Computed values

According to HSE06, MgBeHg2Te4 in I-42m has a calculated bandgap of 1.41 eV.